{"compound": "cubic perovskite CsCaCl3", "space_group": "Pm-3m", "method": "r2SCAN+rVV10", "ΔH_f [eV per atom]": -2.69}
{"compound": "PtGa15Se40 (platinum gallium selenide)", "space_group": "P1, triclinic", "method": "r2SCAN+rVV10", "cell volume per atom [Å3/atom]": 25.6}